With HSE06, we obtain for tetragonal AlInAs2(001) [zincblende (100)] on top of chalcopyrite MgGeAs2(001) (remark: not checked against measurements) a band offset VBM(film) − VBM(substrate) of -0.01 eV and a band offset CBM(film) − CBM(substrate) of -0.12 eV. With HSE06, we obtain for Ag at an interstitial site in a-O0.6364Zr0.1818Al0.1818 (remark: this method failed its lab check; a learned potential made the glass) a site-to-site standard deviation of the ε(+3/+2) transition level relative to the valence band maximum of 0.49 eV and a site-to-site standard deviation of the ε(+3/+1) transition level relative to the valence band maximum of 0.20 eV. With r²SCAN, we obtain for YAuGa3 in I-4m2 an Au-site V_zz of -15.2 ×10²¹ V/m², a (V_xx − V_yy)/V_zz at the Au site of 0.00, a magnitude of the Au quadrupole coupling constant of 201 MHz and a highest Au NQR frequency of 101 MHz. With r²SCAN, we obtain for Au-197 Moessbauer spectrometry of Sc5Ru4Au in P4/mmm a QS(Au) of -2.23 mm/s, an Au-site V_zz of -21.0 ×10²¹ V/m² and a (V_xx − V_yy)/V_zz at the Au site of 0.00. Calculations on TaNiTe5 in Cmcm with HSE06 + spin-orbit coupling yield a Seebeck coefficient S of the undoped material at 600 K of -3 μV/K and a Seebeck coefficient S of the undoped material at 900 K of -5 μV/K. With r²SCAN, we obtain for Au-197 Moessbauer spectrometry of Sc3Au in Immm a QS(Au) of -1.87 mm/s, an Au-site V_zz of -15.7 ×10²¹ V/m² and a (V_xx − V_yy)/V_zz at the Au site of 0.88. With r²SCAN, we obtain for the 197Au Mössbauer spectrum of Zr4PtAu in P4/mcc a QS(Au) of 0.51 mm/s, an Au-site V_zz of 4.79 ×10²¹ V/m² and a (V_xx − V_yy)/V_zz at the Au site of 0.00. With r2SCAN + spin-orbit coupling, we obtain for HfFe6Ga6 in Immm a m_orb(Hf) for M ∥ a of -0.016 Bohr magnetons and a Hf orbital moment for magnetization along the c axis of -0.023 Bohr magnetons. With r2SCAN+rVV10, we obtain for Rb3PdO2 in Pnnm a Bader volume averaged over Rb sites of 26.9 Å³, a Bader volume averaged over Pd sites of 31.6 Å³ and a Bader volume averaged over O sites of 17.2 Å³. With r2SCAN + spin-orbit coupling, we obtain for Mn2FeNiN in P4/mmm a Mn orbital moment for magnetization along the c axis of 0.004 Bohr magnetons, a Fe orbital moment for magnetization along the c axis of 0.051 Bohr magnetons, a m_orb(Mn) for M ∥ a of 0.012 Bohr magnetons and a m_orb(Fe) for M ∥ a of 0.041 Bohr magnetons. Calculations on RbUCl4 in C2/c with r2SCAN+U shifted to the HSE06 gap yield an optical constant n at 589 nm of 1.47. With r²SCAN, we obtain for Sr6Al7O16 in I-43d (at a temperature of 300 K) (remark: metallic, and in good metals electrons carry most of the heat; the lattice part leaves out scattering by electrons, so may be too high) a κ_L at 100 nm grain size of 2.4 W m-1 K-1, a C_V of 1.88 MJ/(m³ K), a heat-capacity-weighted mean anharmonic linewidth relative to frequency (%) of 2.0 and a 3rd-order/2nd-order force ratio in percent for thermal displacements with classical statistics of 16. With r²SCAN, we obtain for Ir-193 Moessbauer spectrometry of Sc3IrGe3 in Pnma a QS(Ir) of -0.96 mm/s, an Ir-site V_zz of -6.00 ×10²¹ V/m² and a (V_xx − V_yy)/V_zz at the Ir site of 0.45. Calculations on ordered Ta0.5Nb0.5Co2 in F-43m with r²SCAN yield a quadratic spin-wave dispersion coefficient of 495 meV Å² and an exchange stiffness coefficient of 16 pJ/m. With r2SCAN+rVV10, we obtain for Li3Y2NpTe6 in C2/m an energy above the ground-state hull of 7 meV per atom. With r²SCAN, we obtain for MgTi2Co2Ir2Al in P-4m2 a magnitude of the Ir quadrupole coupling constant of 91.8 MHz and a highest Ir NQR frequency of 50.1 MHz.